Simulation summary

silicon-I, (C$_{\mathrm{Si}}$–Au$_{\mathrm{Si}}$) defect complex, in its lowest form at each charge by DD-r2SCAN (remark: the spin is unsure) -> trace of the relaxation volume tensor for q = -1, E$_{F}$ at the VBM -21.5 Å3, relaxation volume for q = -1, E$_{F}$ at the CBM -18.7 Å3, ∂E^f/∂ε$_{biax}$, (001) plane, tensile ε > 0, q = -1, E$_{F}$ = VBM 168 meV/%, strain derivative of the defect formation energy for uniaxial stress along [110] (tensile strain positive), charge state -1, E$_{F}$ at the VBM, minimum over defect orientations 37 meV/%, maximum strain derivative of the defect formation energy over orientations, uniaxial tension along [110], charge state -1, Fermi level at the VBM 120 meV/%
rock-salt magnesium oxide, Pd$_{\mathrm{i}}$ center, in the lowest form on its migration path by r2SCAN (remark: not checked against measurements) -> trace of the relaxation volume tensor for q = +2, E$_{F}$ at the VBM 31.3 Å3, relaxation volume for q = +2, E$_{F}$ at the CBM 50.9 Å3
zinc-blende indium phosphide (space group F$\bar{4}$3m), (P$_{\mathrm{In}}$–Be$_{\mathrm{In}}$) defect complex, in its lowest form at each charge by DD-r2SCAN -> trace of the relaxation volume tensor for q = -1, E$_{F}$ at the VBM -32.5 Å3, relaxation volume for q = -1, E$_{F}$ at the CBM -46.6 Å3, lowest (most negative or least positive) strain derivative of the formation energy among defect orientations, (001) biaxial tension, charge state -1, Fermi level at the valence band maximum 94 meV/%, (dE_f/dε_∥)_max over orientations, (001) biaxial strain, tension positive, q = -1, E$_{F}$ = E$_{VBM}$ 150 meV/%, strain derivative of the defect formation energy for uniaxial stress along [110] (tensile strain positive), charge state -1, E$_{F}$ at the VBM, minimum over defect orientations -26 meV/%, maximum strain derivative of the defect formation energy over orientations, uniaxial tension along [110], charge state -1, Fermi level at the VBM 123 meV/%
monoclinic ZrO2 (space group P21/c), Nb on Zr's site next to a vacancy of O, in its lowest form at each charge by r2SCAN (remark: not checked against measurements) -> trace of the relaxation volume tensor for q = +1, E$_{F}$ at the VBM -5.8 Å3, relaxation volume for q = +1, E$_{F}$ at the CBM -5.7 Å3, ∂E^f/∂ε$_{biax}$, (001) plane, tensile ε > 0, q = +1, E$_{F}$ = VBM 104 meV/%, strain coefficient of the formation energy for uniaxial stress along [100], tension positive, charge state q = +1, E$_{F}$ = VBM 56 meV/%
gold (space group Fm$\bar{3}$m), B$_{\mathrm{i}}$ center, most stable site, B next to 6 Au by r2SCAN (remark: rough, from a coarse k-mesh) -> relaxation volume 8.9 Å3
α-quartz SiO2 (space group P3221), Al on Si's site next to interstitial F, in its lowest form at each charge by HSE06 (remark: not checked against measurements) -> trace of the relaxation volume tensor for q = -1, E$_{F}$ at the VBM 42.0 Å3, relaxation volume for q = -1, E$_{F}$ at the CBM 25.2 Å3
4H-silicon carbide, (v$_{\mathrm{C}}$–Mg$_{\mathrm{Si}}$) defect complex, in its lowest form at each charge by DD-r2SCAN (remark: not checked against measurements) -> relaxation volume in charge state 0 4.3 Å3, strain derivative of the formation energy in charge state 0 under tensile biaxial strain in the (001) plane -121 meV/%, lowest slope of formation energy vs. tensile strain among defect orientations, uniaxial stress along [100], charge 0 -60 meV/%, dE_f/dε for uniaxial stress ∥ [100] (ε > 0 in tension, q = 0, max. over orientations) -42 meV/%
zinc-blende cadmium telluride (space group F$\bar{4}$3m), Zn$_{\mathrm{Cd}}$ center, in its lowest form at each charge by DD-r2SCAN (remark: not checked against measurements) -> relaxation volume in charge state 0 -14.3 Å3, strain derivative of the formation energy in charge state 0 under tensile biaxial strain in the (001) plane 25 meV/%, strain coefficient of the formation energy for uniaxial stress along [110], tension positive, charge state q = 0 12 meV/%
bcc niobium, Fe$_{\mathrm{Nb}}$ center by r2SCAN (remark: the same calculation in PBEsol missed its lab check) -> relaxation volume -6.8 Å3, strain derivative of the formation energy under tensile biaxial strain in the (110) plane 34 meV/%, strain coefficient of the formation energy for uniaxial stress along [100], tension positive 22 meV/%
cubic Y2O3 (space group Ia-3), Zr on Y's site next to Zr on Y's site, in its lowest form at each charge by DD-r2SCAN (remark: not checked against measurements) -> trace of the relaxation volume tensor for q = -1, E$_{F}$ at the VBM -5.5 Å3, relaxation volume for q = -1, E$_{F}$ at the CBM -10.2 Å3
vanadium aluminum carbide (space group P6$_{3}$/mmc), N$_{\mathrm{i}}$ center, most stable site, N next to 3 Al and 2 V by r2SCAN (remark: rough, from a coarse k-mesh) -> relaxation volume 4.0 Å3
zinc-blende SiGe (space group F$\bar{4}$3m), Ni$_{\mathrm{Si}}$ center, an ordered alloy, in its lowest form at each charge by DD-r2SCAN (remark: the spin is unsure; not checked against measurements) -> trace of the relaxation volume tensor for q = -1, E$_{F}$ at the VBM -4.7 Å3, relaxation volume for q = -1, E$_{F}$ at the CBM -2.0 Å3, lowest (most negative or least positive) strain derivative of the formation energy among defect orientations, (001) biaxial tension, charge state -1, Fermi level at the valence band maximum -78 meV/%, (dE_f/dε_∥)_max over orientations, (001) biaxial strain, tension positive, q = -1, E$_{F}$ = E$_{VBM}$ 88 meV/%, strain derivative of the defect formation energy for uniaxial stress along [110] (tensile strain positive), charge state -1, E$_{F}$ at the VBM, minimum over defect orientations -75 meV/%, maximum strain derivative of the defect formation energy over orientations, uniaxial tension along [110], charge state -1, Fermi level at the VBM 42 meV/%
bromellite (beryllium oxide), (v$_{\mathrm{Be}}$–In$_{\mathrm{Be}}$) defect complex, in the lowest form on its migration path by r2SCAN (remark: a rival form or path lies close; not checked against measurements) -> trace of the relaxation volume tensor for q = -1, E$_{F}$ at the VBM 15.7 Å3, relaxation volume for q = -1, E$_{F}$ at the CBM 7.8 Å3
monoclinic HfO2 (space group P21/c), Lu on Hf's site next to Ta on Hf's site, in its lowest form at each charge by HSE06 (remark: not checked against measurements) -> trace of the relaxation volume tensor for q = +1, E$_{F}$ at the VBM 1.9 Å3, relaxation volume for q = +1, E$_{F}$ at the CBM 1.9 Å3
anatase (titanium dioxide), Be$_{\mathrm{i}}$ center, in the lowest form on its migration path by r2SCAN (remark: not checked against measurements) -> trace of the relaxation volume tensor for q = +2, E$_{F}$ at the VBM 5.0 Å3, relaxation volume for q = +2, E$_{F}$ at the CBM 3.9 Å3
zincite (zinc oxide), (F$_{\mathrm{O}}$–Ag$_{\mathrm{Zn}}$) defect complex, in its lowest form at each charge by DD-r2SCAN (remark: not checked against measurements) -> trace of the relaxation volume tensor for q = +1, E$_{F}$ at the VBM 10.6 Å3, relaxation volume for q = +1, E$_{F}$ at the CBM 13.1 Å3, ∂E^f/∂ε$_{biax}$, (001) plane, tensile ε > 0, q = +1, E$_{F}$ = VBM -190 meV/%, strain derivative of the defect formation energy for uniaxial stress along [100] (tensile strain positive), charge state +1, E$_{F}$ at the VBM, minimum over defect orientations -81 meV/%, maximum strain derivative of the defect formation energy over orientations, uniaxial tension along [100], charge state +1, Fermi level at the VBM -38 meV/%